First-principles data

At the DD-RSH-CAM level, the P_O defect in orthorhombic ordered Hf0.5Zr0.5O2 (Cmmm) (Wyckoff site 4g with 1 Hf and 2 Zr neighbors at an average distance of 2.10 Å) shows a d_NN(P–O) at q = +5 of 1.55 angstrom, a displacement of P from the lattice site in charge state +5 of 1.78 angstrom, a d_NN(P–O) at q = +3 of 1.63 angstrom, a displacement of P from the lattice site in charge state +3 of 1.68 angstrom, a d_NN(P–Hf) at q = -1 of 2.43 angstrom and a displacement of P from the lattice site in charge state -1 of 0.77 angstrom.
According to r²SCAN with semicore states, an O atom (bonded to 2 In and 1 Ga at 1.81 to 2.24 Å) in amorphous oxide with a metal composition of In:Ga:Zn = 1:3:2 (defect-free quenched configuration #4) (remark: such values missed their lab check; a learned potential made the glass) has a ¹⁷O quadrupole coupling constant (C_Q) of 4.54 MHz.
According to r²SCAN ΔSCF on r²SCAN+rVV10 geometries, a surface O atom (bonded to 3 Mo, and to Al of the adsorbate; 0.1 Å above the adsorbate-free surface's top heavy atom) beside intact adsorbed AlMe3 on Mo(110), with half a layer of O in threefold hollows (2×1) (coverage 0.89 per nm²) (remark: its lab check passed, but had no case like this; at best metastable, as a reacted form is lower) has an O 1s core-electron binding energy (CEBE) from E_F on a scale anchored to one measured line of 530.79 eV.
At the rev-vdW-DF2//r²SCAN+rVV10 level, the reaction O-H* + (O)2AlCl* → (O)3Al* + HCl (later ligand exchange; following O-H* + AlCl3 → O-AlCl2* + HCl and then O-H* + O-AlCl2* → (O)2AlCl* + HCl; the grafted Al is bonded to two O and one OH of the surface) on hydroxylated α-Al2O3(0001), with 15.3 bridging OH per nm² (1.37 nm² cell) (remark: not checked against measurements) shows an overall reaction energy, products separated of 2.00 eV.
According to r²SCAN+rVV10, a free-standing (100) film of 8 cation layers cut from rock salt (Fm-3m) MgO (2×2 cell, with 1 × (O added as a peroxide) on each face per 35 Å² cell) (remark: not checked against measurements; the k-mesh can miss a band edge) has an electron affinity (EA) based on the bulk conduction band edge, averaged over the top and bottom surfaces of 0.72 eV.
According to LAK on r²SCAN geometries, a Zn atom (bonded to 4 O; 2.39 Å from the defect) at interstitial H (charge +1; as a hydroxyl; nearest metals Zn at 2.4 Å, Ga at 2.5 Å, Ga at 2.6 Å, In at 2.8 Å and In at 3.0 Å) in InGaZnO4 in a low-density amorphous state at 4.75 g/cm³ (remark: such values missed their lab check; a learned potential made the glass; includes a lasting rearrangement of the glass) has a ⁶⁷Zn C_Q of 28.7 MHz.
According to optB86b-vdW on r²SCAN geometries, Si migration by the vacancy mechanism in HfN (Fm-3m) (on N's site, paired with a vacancy of N) (remark: not checked against measurements; activation energies built on it missed their lab check) has a migration barrier in all three dimensions of 3.55 eV and an energy of the highest solute–vacancy exchange transition state above the lowest-energy solute–vacancy pair of 3.55 eV.
According to PBEsol on HSE06 geometries, the W_Hf defect in baddeleyite-type hafnium oxide (charge -2, spin 1, about C1 symmetry, nucleus: Hf with 7 O at 2.04 to 2.25 Å, 3.45 Å from the atom with the most spin) (remark: this charge is never the stable one) has a Voronoi spin population of the atom of 0.014 electrons.